First-principles data

Crystal	Case	Functional	Remark	Result
gaseous Y(iPr-fmd)3	name: tris(N,N'-diisopropylformamidinato)yttrium	r²SCAN-D4//ωB97X-D3(BJ)	not checked against measurements	VIE 6.54 eV; adiabatic ionization potential 6.57 eV
gaseous SeH(NEt2)	name: (diethylamido)hydridoselenium	ωB97M-V//ωB97X-D3(BJ)	not checked against measurements	VIE 8.77 eV; adiabatic electron affinity (anion is a weakly bound complex of fragments) 0.53 eV; anion VDE (anion is a weakly bound complex of fragments) 2.50 eV
gaseous NbCl5(PMe3)	name: pentachloro(trimethylphosphine)niobium	B2GP-PLYP-D3(BJ)//ωB97X-D3(BJ)	not checked against measurements	VIE 9.45 eV; adiabatic ionization potential 8.75 eV; electron affinity (vertical) 2.28 eV; AEA 2.66 eV; vertical detachment energy of the anion 2.88 eV
gaseous Co(NH2)(iPr-amd)	name: amido(N,N'-diisopropylacetamidinato)cobalt	r²SCAN-D4//ωB97X-D3(BJ)	not checked against measurements; not a one-electron transition, so may not be a spectrum's first strong band	VIE 6.86 eV
gaseous As(NHMe)3	name: tris(methylamino)arsine	ωB97M-V//ωB97X-D3(BJ)	not checked against measurements	VIE 8.18 eV; adiabatic ionization potential 7.64 eV
gaseous CoCp(thf)	name: (cyclopentadienyl)(tetrahydrofuran)cobalt	ωB97M-V//ωB97X-D3(BJ)	not checked against measurements	VIE 5.56 eV; adiabatic ionization potential 5.49 eV
gaseous Cu(acac)(NMe3)	name: (acetylacetonato)(trimethylamine)copper	ωB97M-V//ωB97X-D3(BJ)	not checked against measurements; the double hybrid and the other functionals disagree	VIE 6.80 eV; adiabatic ionization potential 6.36 eV
gaseous MnCp(CO)2(NH3)	name: amminedicarbonyl(cyclopentadienyl)manganese	r²SCAN-D4//ωB97X-D3(BJ)	not checked against measurements	VIE 6.59 eV; anion VDE (anion is a weakly bound complex of fragments) 2.01 eV
gaseous YEt2(NH2)	name: amidodiethylyttrium	PBE0-D3(BJ)//ωB97X-D3(BJ)	not checked against measurements	VIE 7.48 eV; IP_ad (cation rearranges during geometry optimization) 6.86 eV; AEA with rearrangement upon electron attachment 0.43 eV; vertical detachment energy of the rearranged anion 0.79 eV